Calculated properties

pair of neutral F and Sn atoms in vacuum, different orbitals for different spins, lowest state found
functional: scalar-relativistic r2SCAN
⟨S²⟩ at 0.2 Å: 0.76
⟨S²⟩ at 0.25 Å: 0.76
⟨S²⟩ at 0.3 Å: 0.76
⟨S²⟩ at 0.35 Å: 0.76
⟨S²⟩ at 0.4 Å: 3.76
⟨S²⟩ at 0.45 Å: 3.76

an isolated pair of neutral F and Cd atoms, lowest electronic state found, spin-unrestricted
functional: scalar-relativistic r2SCAN
⟨S²⟩ at 0.2 Å: 0.76
⟨S²⟩ at 0.25 Å: 3.75
⟨S²⟩ at 0.3 Å: 3.75
⟨S²⟩ at 0.35 Å: 0.76
⟨S²⟩ at 0.4 Å: 0.76
⟨S²⟩ at 0.45 Å: 0.76

pair of neutral Ag and Pt atoms in vacuum, different orbitals for different spins, lowest state found
functional: scalar-relativistic r2SCAN
⟨S²⟩ at 0.9 Å: 0.76
⟨S²⟩ at 1 Å: 0.76
⟨S²⟩ at 1.1 Å: 8.76
⟨S²⟩ at 1.2 Å: 2.09
⟨S²⟩ at 1.3 Å: 1.10
⟨S²⟩ at 1.4 Å: 0.78

pair of neutral Tc and Sn atoms in vacuum, different orbitals for different spins, lowest state found
functional: scalar-relativistic r2SCAN
⟨S²⟩ at 0.8 Å: 0.75
⟨S²⟩ at 0.9 Å: 0.75
⟨S²⟩ at 1 Å: 0.75
⟨S²⟩ at 1.1 Å: 0.76
⟨S²⟩ at 1.2 Å: 0.76
⟨S²⟩ at 1.3 Å: 0.76

pair of neutral Sr and Nb atoms in vacuum, different orbitals for different spins, lowest state found
functional: scalar-relativistic r2SCAN
⟨S²⟩ at 1.3 Å: 3.76
⟨S²⟩ at 1.4 Å: 3.76
⟨S²⟩ at 1.5 Å: 3.77
⟨S²⟩ at 1.6 Å: 3.77
⟨S²⟩ at 1.8 Å: 3.80
⟨S²⟩ at 2 Å: 8.84

pair of neutral Sn and Ir atoms in vacuum, different orbitals for different spins, lowest state found
functional: scalar-relativistic r2SCAN
⟨S²⟩ at 0.4 Å: 0.76
⟨S²⟩ at 0.45 Å: 1.12
⟨S²⟩ at 0.5 Å: 1.76
⟨S²⟩ at 0.6 Å: 0.75
⟨S²⟩ at 0.7 Å: 0.76
⟨S²⟩ at 0.8 Å: 0.76

pair of neutral Hf and Os atoms in vacuum, different orbitals for different spins, lowest state found
functional: scalar-relativistic r2SCAN
⟨S²⟩ at 1.6 Å: 0.12
⟨S²⟩ at 1.8 Å: 0.00
⟨S²⟩ at 2 Å: 0.07

pair of neutral I and Lu atoms in vacuum, different orbitals for different spins, lowest state found
functional: scalar-relativistic r2SCAN
⟨S²⟩ at 0.4 Å: 1.00
⟨S²⟩ at 0.45 Å: 2.00
⟨S²⟩ at 0.5 Å: 0.00
⟨S²⟩ at 0.6 Å: 0.00
⟨S²⟩ at 0.7 Å: 0.00
⟨S²⟩ at 0.8 Å: 0.00

pair of neutral P and Br atoms in vacuum, different orbitals for different spins, lowest state found
functional: scalar-relativistic r2SCAN
⟨S²⟩ at 1.1 Å: 2.01
⟨S²⟩ at 1.2 Å: 2.01
⟨S²⟩ at 1.3 Å: 2.01
⟨S²⟩ at 1.4 Å: 2.01
⟨S²⟩ at 1.5 Å: 2.01
⟨S²⟩ at 1.6 Å: 2.01

pair of neutral Sr and Y atoms in vacuum, different orbitals for different spins, lowest state found
functional: scalar-relativistic r2SCAN
⟨S²⟩ at 0.7 Å: 3.76
⟨S²⟩ at 0.8 Å: 3.76
⟨S²⟩ at 0.9 Å: 3.76
⟨S²⟩ at 1 Å: 3.76
⟨S²⟩ at 1.1 Å: 0.77
⟨S²⟩ at 1.2 Å: 0.75

pair of neutral Be and Ne atoms in vacuum, different orbitals for different spins, lowest state found
functional: scalar-relativistic r2SCAN
⟨S²⟩ at 1.2 Å: 0.00
⟨S²⟩ at 1.3 Å: 0.00
⟨S²⟩ at 1.4 Å: 0.00
⟨S²⟩ at 1.5 Å: 0.00
⟨S²⟩ at 1.6 Å: 0.00
⟨S²⟩ at 1.8 Å: 0.00

an isolated pair of neutral Ar and Pt atoms, lowest electronic state found, spin-unrestricted
functional: scalar-relativistic r2SCAN
⟨S²⟩ at 1.3 Å: 0.00
⟨S²⟩ at 1.4 Å: 0.00
⟨S²⟩ at 1.5 Å: 0.00
⟨S²⟩ at 1.6 Å: 0.00
⟨S²⟩ at 1.8 Å: 0.00
⟨S²⟩ at 2 Å: 0.00

pair of neutral H and Te atoms in vacuum, different orbitals for different spins, lowest state found
functional: scalar-relativistic r2SCAN
⟨S²⟩ at 1.2 Å: 0.76
⟨S²⟩ at 1.3 Å: 0.76
⟨S²⟩ at 1.4 Å: 0.76

pair of neutral Cr and Re atoms in vacuum, different orbitals for different spins, lowest state found
functional: scalar-relativistic r2SCAN
⟨S²⟩ at 0.7 Å: 0.89
⟨S²⟩ at 0.8 Å: 0.78
⟨S²⟩ at 0.9 Å: 0.78
⟨S²⟩ at 1 Å: 0.79
⟨S²⟩ at 1.1 Å: 0.80
⟨S²⟩ at 1.2 Å: 0.80

pair of neutral N and P atoms in vacuum, different orbitals for different spins, lowest state found
functional: scalar-relativistic r2SCAN
⟨S²⟩ at 0.8 Å: 0.00
⟨S²⟩ at 0.9 Å: 0.00
⟨S²⟩ at 1 Å: 0.00
⟨S²⟩ at 1.1 Å: 0.00
⟨S²⟩ at 1.2 Å: 0.00
⟨S²⟩ at 1.3 Å: 0.00

pair of neutral K and Tc atoms in vacuum, different orbitals for different spins, lowest state found
functional: scalar-relativistic r2SCAN
⟨S²⟩ at 1.2 Å: 2.01
⟨S²⟩ at 1.3 Å: 2.01
⟨S²⟩ at 1.4 Å: 2.01
⟨S²⟩ at 1.5 Å: 1.00
⟨S²⟩ at 1.6 Å: 1.00
⟨S²⟩ at 1.8 Å: 2.10

pair of neutral H and Ta atoms in vacuum, different orbitals for different spins, lowest state found
functional: scalar-relativistic r2SCAN
⟨S²⟩ at 0.07 Å: 12
⟨S²⟩ at 0.1 Å: 12
⟨S²⟩ at 0.125 Å: 12
⟨S²⟩ at 0.15 Å: 12
⟨S²⟩ at 0.2 Å: 12
⟨S²⟩ at 0.25 Å: 12

pair of neutral Ir and Pb atoms in vacuum, different orbitals for different spins, lowest state found
functional: scalar-relativistic r2SCAN
⟨S²⟩ at 1 Å: 0.76
⟨S²⟩ at 1.1 Å: 0.76
⟨S²⟩ at 1.2 Å: 0.76
⟨S²⟩ at 1.3 Å: 0.76
⟨S²⟩ at 1.4 Å: 0.76
⟨S²⟩ at 1.5 Å: 0.76

pair of neutral H and Ba atoms in vacuum, different orbitals for different spins, lowest state found
functional: scalar-relativistic r2SCAN
⟨S²⟩ at 0.25 Å: 0.76
⟨S²⟩ at 0.3 Å: 0.76
⟨S²⟩ at 0.35 Å: 0.78
⟨S²⟩ at 0.4 Å: 1.04
⟨S²⟩ at 0.45 Å: 1.03
⟨S²⟩ at 0.5 Å: 0.84

an isolated pair of neutral Be and Ge atoms, lowest electronic state found, spin-unrestricted
functional: scalar-relativistic r2SCAN
⟨S²⟩ at 0.35 Å: 0.00
⟨S²⟩ at 0.4 Å: 0.00
⟨S²⟩ at 0.45 Å: 0.00
⟨S²⟩ at 0.5 Å: 0.00
⟨S²⟩ at 0.6 Å: 0.00
⟨S²⟩ at 0.7 Å: 0.00

an isolated pair of neutral Cr and Ir atoms, lowest electronic state found, spin-unrestricted
functional: scalar-relativistic r2SCAN
⟨S²⟩ at 0.3 Å: 3.77
⟨S²⟩ at 0.35 Å: 3.76
⟨S²⟩ at 0.4 Å: 0.76
⟨S²⟩ at 0.45 Å: 0.75
⟨S²⟩ at 0.5 Å: 3.76
⟨S²⟩ at 0.6 Å: 8.75

pair of neutral H and Re atoms in vacuum, different orbitals for different spins, lowest state found
functional: scalar-relativistic r2SCAN
⟨S²⟩ at 0.7 Å: 6.03
⟨S²⟩ at 0.8 Å: 6.03
⟨S²⟩ at 0.9 Å: 6.03
⟨S²⟩ at 1 Å: 6.03
⟨S²⟩ at 1.1 Å: 6.03
⟨S²⟩ at 1.2 Å: 6.03

an isolated pair of neutral K and Cd atoms, lowest electronic state found, spin-unrestricted
functional: scalar-relativistic r2SCAN
⟨S²⟩ at 3.25 Å: 0.76
⟨S²⟩ at 3.5 Å: 0.76

pair of neutral Mn and Zn atoms in vacuum, different orbitals for different spins, lowest state found
functional: scalar-relativistic r2SCAN
⟨S²⟩ at 2 Å: 9.03
⟨S²⟩ at 2.2 Å: 9.07
⟨S²⟩ at 2.4 Å: 8.79
⟨S²⟩ at 2.6 Å: 8.78
⟨S²⟩ at 2.8 Å: 8.79

pair of neutral Be and Cd atoms in vacuum, different orbitals for different spins, lowest state found
functional: scalar-relativistic r2SCAN
⟨S²⟩ at 2.6 Å: 0.00

an isolated pair of neutral P and Zr atoms, lowest electronic state found, spin-unrestricted
functional: scalar-relativistic r2SCAN
⟨S²⟩ at 0.5 Å: 0.75
⟨S²⟩ at 0.6 Å: 0.75
⟨S²⟩ at 0.7 Å: 0.75
⟨S²⟩ at 0.8 Å: 0.75
⟨S²⟩ at 0.9 Å: 0.75
⟨S²⟩ at 1 Å: 3.75

pair of neutral Ne and Sb atoms in vacuum, different orbitals for different spins, lowest state found
functional: scalar-relativistic r2SCAN
⟨S²⟩ at 1.8 Å: 0.76
⟨S²⟩ at 2 Å: 3.75
⟨S²⟩ at 2.2 Å: 3.75
⟨S²⟩ at 2.4 Å: 3.75
⟨S²⟩ at 2.6 Å: 3.75
⟨S²⟩ at 2.8 Å: 3.75

pair of neutral V and Nb atoms in vacuum, different orbitals for different spins, lowest state found
functional: scalar-relativistic r2SCAN
⟨S²⟩ at 0.25 Å: 2.02
⟨S²⟩ at 0.3 Å: 2.02
⟨S²⟩ at 0.35 Å: 6.01
⟨S²⟩ at 0.4 Å: 6.01
⟨S²⟩ at 0.45 Å: 2.01
⟨S²⟩ at 0.5 Å: 0.00

pair of neutral Cl and Tl atoms in vacuum, different orbitals for different spins, lowest state found
functional: scalar-relativistic r2SCAN
⟨S²⟩ at 0.7 Å: 0.00
⟨S²⟩ at 0.8 Å: 0.00
⟨S²⟩ at 0.9 Å: 0.00
⟨S²⟩ at 1 Å: 0.00
⟨S²⟩ at 1.1 Å: 0.00
⟨S²⟩ at 1.2 Å: 0.00

pair of neutral B and Na atoms in vacuum, different orbitals for different spins, lowest state found
functional: scalar-relativistic r2SCAN
⟨S²⟩ at 0.05 Å: 2.01
⟨S²⟩ at 0.07 Å: 2.01
⟨S²⟩ at 0.1 Å: 2.01
⟨S²⟩ at 0.125 Å: 2.02
⟨S²⟩ at 0.15 Å: 2.02
⟨S²⟩ at 0.2 Å: 2.03

pair of neutral C and Mn atoms in vacuum, different orbitals for different spins, lowest state found
functional: scalar-relativistic r2SCAN
⟨S²⟩ at 0.8 Å: 0.89
⟨S²⟩ at 0.9 Å: 3.76
⟨S²⟩ at 1 Å: 3.76
⟨S²⟩ at 1.1 Å: 3.77
⟨S²⟩ at 1.2 Å: 3.79
⟨S²⟩ at 1.3 Å: 3.83

an isolated pair of neutral Sr and In atoms, lowest electronic state found, spin-unrestricted
functional: scalar-relativistic r2SCAN
⟨S²⟩ at 2.2 Å: 3.76
⟨S²⟩ at 2.4 Å: 3.76
⟨S²⟩ at 2.6 Å: 3.76
⟨S²⟩ at 2.8 Å: 3.76